DFT results

monoclinic Cs3Bi2NbV2O12 (No. 15) by r²SCAN -> compression modulus 34 GPa
orthorhombic Ca2GeSe4 (No. 62) by r²SCAN -> calculated density 3.82 g/cm^3, decomposition energy (negative if stable) 9 meV atom⁻¹, cohesion energy 4.05 eV per atom
InBi (P4/nmm) by vdW-DF-cx -> net magnetization 0.00 μB per atom
YGaAlSi (Cmcm), (150) surface by r²SCAN -> E_vac − EF 4.00 eV
ThVN3 (C2/c) by r²SCAN -> calculated density 7.40 g/cm^3, decomposition energy (negative if stable) -47 meV atom⁻¹, cohesion energy 6.50 eV per atom
hexagonal In3Ga9O17 (No. 194) by r2SCAN+rVV10 -> calculated density 5.71 g/cm^3, decomposition energy (negative if stable) 73 meV atom⁻¹, cohesion energy 4.86 eV per atom
tetragonal Hf4Zr6Rh9AuPb2Bi8 (No. 81), temperature: 900, bands: hse06, carriers: electrons, doping: 19 by strained cells' levels (r2SCAN, without spin-orbit coupling) -> conduction-band deformation potential 1.9 eV
orthorhombic InSbTe (No. 62) by HSE06 -> calculated energy band gap 1.06 eV
rhombohedral HgTaHS2 (No. 160) by r2SCAN+rVV10 -> enthalpy of formation -0.79 eV per atom
hexagonal RaZrSe3 (No. 194) by r2SCAN+rVV10 -> net magnetization 0.00 μB per atom
orthorhombic Bi2Ti2O7 (No. 46) by HSE06, on the structure from r2SCAN+rVV10, of the electrons alone, at long wavelengths -> birefringence Δn calculated with HSE06 0.033, n (HSE06) 2.420
OsPt7BeSi3 (R3m), (10-10) surface by r²SCAN -> surface energy σ 2.08 J/m²